Calculated properties

[r²SCAN] tetragonal intermetallic CaRh2Al2 (P4/nmm, tetragonal): product of resistivity and electron mean free path along the least favourable axis = 37.9 ×10⁻¹⁶ Ω m²
[r²SCAN] NaLaGa4 (P-6m2): product of resistivity and electron mean free path along the least favourable axis = 216 ×10⁻¹⁶ Ω m²
[r²SCAN] VRh4Pt2 (C2/m): product of resistivity and electron mean free path along the least favourable axis = 13.2 ×10⁻¹⁶ Ω m²
[r²SCAN] orthorhombic intermetallic Au4InBi (Cmcm, orthorhombic): product of resistivity and electron mean free path along the least favourable axis = 27.4 ×10⁻¹⁶ Ω m²
[r²SCAN] Ca5Ag2Bi (I4/mcm): product of resistivity and electron mean free path along the least favourable axis = 39.4 ×10⁻¹⁶ Ω m², charge-current spin polarization Pj = 21 %
[r²SCAN] tetragonal intermetallic VRhPdZn (P4mm, tetragonal): product of resistivity and electron mean free path along the least favourable axis = 21.9 ×10⁻¹⁶ Ω m²
[r²SCAN] Ni9CuSn2 (P4/mmm): product of resistivity and electron mean free path along the least favourable axis = 15.8 ×10⁻¹⁶ Ω m², charge-current spin polarization Pj = 27 %
[r²SCAN] orthorhombic intermetallic La2Mg5Ag3 (Cmc2_1, orthorhombic): product of resistivity and electron mean free path along the least favourable axis = 46.1 ×10⁻¹⁶ Ω m²
[r2SCAN+rVV10] monoclinic Sr2CaLaTe4 (strontium calcium lanthanum telluride) (P2/m, monoclinic): product of resistivity and electron mean free path along the least favourable axis = 42.4 ×10⁻¹⁶ Ω m²
[r²SCAN] Ca3Au5Ga6 (Pmmn): product of resistivity and electron mean free path along the least favourable axis = 35.6 ×10⁻¹⁶ Ω m²
[r²SCAN] tetragonal intermetallic NiRhAu2 (P4mm, tetragonal): product of resistivity and electron mean free path along the least favourable axis = 13.2 ×10⁻¹⁶ Ω m², charge-current spin polarization Pj = 49 %
[r²SCAN] tetragonal intermetallic Sr2PdIn2Sn4 (I4/mmm, tetragonal): product of resistivity and electron mean free path along the least favourable axis = 25.3 ×10⁻¹⁶ Ω m²
[r²SCAN] YSc4As5 (Immm): product of resistivity and electron mean free path along the least favourable axis = 60.9 ×10⁻¹⁶ Ω m²
[r²SCAN] tetragonal intermetallic Ti5Rh4Ir (P4/mmm, tetragonal): product of resistivity and electron mean free path along the least favourable axis = 11.1 ×10⁻¹⁶ Ω m², charge-current spin polarization Pj = -5 %
[r²SCAN] tetragonal intermetallic NiPd6Sn (P4/mmm, tetragonal): product of resistivity and electron mean free path along the least favourable axis = 14.3 ×10⁻¹⁶ Ω m²
[r²SCAN] Er5Ni2Te2 (Cmcm): product of resistivity and electron mean free path along the least favourable axis = 47.1 ×10⁻¹⁶ Ω m²
[r²SCAN] tetragonal intermetallic Sr2CaAu4Zn3 (P-4m2, tetragonal): product of resistivity and electron mean free path along the least favourable axis = 24.3 ×10⁻¹⁶ Ω m²
[r²SCAN] Ba2SrCu2 (P4/mbm): product of resistivity and electron mean free path along the least favourable axis = 43.1 ×10⁻¹⁶ Ω m²
[r²SCAN] orthorhombic intermetallic Mg3RhZn (Pmmn, orthorhombic): product of resistivity and electron mean free path along the least favourable axis = 17.7 ×10⁻¹⁶ Ω m²
[r²SCAN] rhombohedral intermetallic Ca4Pd2Pt (R-3m, rhombohedral): product of resistivity and electron mean free path along the least favourable axis = 22.2 ×10⁻¹⁶ Ω m²
[r²SCAN] rhombohedral K2Ta3WO12 (potassium tantalum tungsten oxide) (R-3m, rhombohedral): product of resistivity and electron mean free path along the least favourable axis = 134 ×10⁻¹⁶ Ω m², charge-current spin polarization Pj = -100 %
[r²SCAN] ScPd5Pt6 (Immm): product of resistivity and electron mean free path along the least favourable axis = 11.0 ×10⁻¹⁶ Ω m²
[r²SCAN] Pd8ZnAl2 (Immm): product of resistivity and electron mean free path along the least favourable axis = 18.4 ×10⁻¹⁶ Ω m²
[r²SCAN] tetragonal MnPt9Sb2 (manganese platinum antimonide) (P4/mmm, tetragonal): product of resistivity and electron mean free path along the least favourable axis = 44.3 ×10⁻¹⁶ Ω m², charge-current spin polarization Pj = -6 %
[r²SCAN] orthorhombic intermetallic Ba3MgIn (Cmcm, orthorhombic): product of resistivity and electron mean free path along the least favourable axis = 147 ×10⁻¹⁶ Ω m²
[r²SCAN] In3Sn (P4/mmm): product of resistivity and electron mean free path along the least favourable axis = 8.24 ×10⁻¹⁶ Ω m²
[r²SCAN] Pr2Ru3Ge5 (Ibam): product of resistivity and electron mean free path along the least favourable axis = 156 ×10⁻¹⁶ Ω m²
[r²SCAN] hexagonal La3MnAl3Ge2 (lanthanum manganese aluminum germanide) (P-62m, hexagonal): product of resistivity and electron mean free path along the least favourable axis = 44.8 ×10⁻¹⁶ Ω m²
[r²SCAN] tetragonal intermetallic ScHfNb (P4/nmm, tetragonal): product of resistivity and electron mean free path along the least favourable axis = 43.9 ×10⁻¹⁶ Ω m², charge-current spin polarization Pj = 4 %
[r2SCAN+rVV10] monoclinic ZrV2Te6 (zirconium vanadium telluride) (C2/m, monoclinic): product of resistivity and electron mean free path along the least favourable axis = 58.5 ×10⁻¹⁶ Ω m², charge-current spin polarization Pj = -46 %
[r²SCAN] tetragonal CaPaV2O8 (calcium protactinium vanadium oxide) (I-4m2, tetragonal): product of resistivity and electron mean free path along the least favourable axis = 110 ×10⁻¹⁶ Ω m², charge-current spin polarization Pj = 100 %
[r²SCAN] monoclinic C3 Ge3 Sc4 W2 (C2/c, monoclinic): product of resistivity and electron mean free path along the least favourable axis = 51.4 ×10⁻¹⁶ Ω m²